Calculations on Cs2HgCdBr6 (Fm-3m) with r2SCAN yield a volumetric mass density of 5.08 g/cc, an E_compound − E_competing phases of 29 meV atom⁻¹ and a cohesive energy (E_coh) of 2.41 eV per atom. Calculations on the iron zinc gallium germanide FeZnGaGe (P42nm, tetragonal) with r2SCAN yield a volumetric mass density of 7.15 g/cc, an E_compound − E_competing phases of 89 meV atom⁻¹ and a cohesive energy (E_coh) of 3.18 eV per atom. Calculations on HgMo2Te2Se2 (P-3m1, trigonal) with r2SCAN+rVV10 yield a volumetric mass density of 7.91 g/cc and a cohesive energy (E_coh) of 3.69 eV per atom. With r2SCAN, we obtain for Li5Al10Nb3V2N20 (P21) a volumetric mass density of 3.62 g/cc. With r2SCAN+D4, we obtain for the hafnium nitride Hf5N4 (P-3m1, trigonal) a volumetric mass density of 13.68 g/cc, an E_compound − E_competing phases of 21 meV atom⁻¹ and a DOS at EF of 0.32 per eV per atom. Calculations on the copper magnesium chromium sulfide Cu2MgCr4S8 (R-3m, rhombohedral) with r2SCAN yield a volumetric mass density of 4.06 g/cc, an E_compound − E_competing phases of 19 meV atom⁻¹ and a cohesive energy (E_coh) of 4.11 eV per atom. With r2SCAN+U, we obtain for the zinc tungsten oxide Zn2WO4 (C2/c, monoclinic) a volumetric mass density of 6.71 g/cc and an E_compound − E_competing phases of 133 meV atom⁻¹. With optB86b-vdW, we obtain for the barium oxide Ba17O16 (I4/m, tetragonal) a volumetric mass density of 6.00 g/cc, an E_compound − E_competing phases of 14 meV atom⁻¹ and a DOS at EF of 0.14 per eV per atom. Calculations on the yttrium aluminum oxide Y4Al2O (I4/mmm, tetragonal) with r2SCAN yield a volumetric mass density of 4.19 g/cc, an E_compound − E_competing phases of 81 meV atom⁻¹, a cohesive energy (E_coh) of 4.91 eV per atom and a DOS at EF of 0.33 per eV per atom. Calculations on BaCa2MgCd5AsP5 (Cm, monoclinic) with r2SCAN yield a volumetric mass density of 4.82 g/cc, an E_compound − E_competing phases of 28 meV atom⁻¹ and a cohesive energy (E_coh) of 3.00 eV per atom. In the lab, TaRu (P4/mmm) shows a density of 14.83 g/cm³ (L1_0). With r2SCAN, we obtain for intermetallic TaRu (P4/mmm, tetragonal) a volumetric mass density of 14.89 g/cc, an E_compound − E_competing phases of 76 meV atom⁻¹, a cohesive energy (E_coh) of 7.48 eV per atom and a DOS at EF of 0.92 per eV per atom. With r2SCAN+U, we obtain for Au4WO5 (I4) a volumetric mass density of 11.40 g/cc. With r2SCAN+rVV10, we obtain for PbSn2Po2Te (I4/mmm, tetragonal) a volumetric mass density of 8.08 g/cc, an E_compound − E_competing phases of 7 meV atom⁻¹ and a cohesive energy (E_coh) of 3.16 eV per atom. With r2SCAN, we obtain for the zirconium tin oxide ZrSn2O6 (Pnnm, orthorhombic) a volumetric mass density of 6.33 g/cc and a cohesive energy (E_coh) of 5.72 eV per atom. Calculations on the zinc technetium oxide ZnTcO3 (R3c, rhombohedral) with r2SCAN yield a volumetric mass density of 6.59 g/cc, an E_compound − E_competing phases of 43 meV atom⁻¹ and a cohesive energy (E_coh) of 4.86 eV per atom. Measurements on K2GeTe4 (monoclinic) find a density of 4.19 g/cm³ (X-ray density from lattice parameters). Calculations on K2GeTe4 (Pnma, orthorhombic) with r2SCAN yield a volumetric mass density of 4.28 g/cc, an E_compound − E_competing phases of 15 meV atom⁻¹ and a cohesive energy (E_coh) of 2.75 eV per atom.